r2SCAN+U predicts that trigonal AcMo(PO4)2 (P-3) has a mean electron mass of 8.00 m_e. r2SCAN+U+rVV10 gives triclinic K2TlTiCl6 (P-1) a mean electron mass of 5.20 m_e. r²SCAN gives orthorhombic Li3CuO2F2 (Cmmm) a mean electron mass of 2.90 m_e. r2SCAN+rVV10 gives Sn(IO3)4 (P-1) a mean electron mass of 0.96 m_e. r²SCAN predicts that monoclinic CsTlCrO4 (P2_1/m) has a mean electron mass of 5.60 m_e. r2SCAN+U predicts that rhombohedral SrMnF6 (R-3) has a mean electron mass of 7.50 m_e. r²SCAN predicts that rhombohedral Na3Li3MgCl8 (R-3m) has a mean electron mass of 0.44 m_e. r2SCAN+rVV10 predicts that orthorhombic KAg2Br3 (Pmmn) has a mean electron mass of 0.32 m_e. r²SCAN gives tetragonal Cs3InGa8 (I-4m2) a mean electron mass of 0.27 m_e. r²SCAN gives trigonal Li2CdO2 (P-3m1) a mean electron mass of 0.43 m_e. r2SCAN+rVV10 gives monoclinic Rb2La2TiS6 (C2/m) a mean electron mass of 3.60 m_e. r2SCAN+rVV10 predicts that orthorhombic ordered GaSn0.5Ge0.5S3 (Fdd2) has a mean electron mass of 0.57 m_e. r²SCAN gives La2As4O9 (P-1) a mean electron mass of 3.00 m_e. r²SCAN gives SrCuScS3 (Cmcm) a mean electron mass of 0.80 m_e. r2SCAN+rVV10 gives orthorhombic CsPu2Cl5 (Immm) a mean electron mass of 0.79 m_e. r2SCAN+U gives cubic BaLaFeTiO6 (F-43m) a mean electron mass of 2.50 m_e.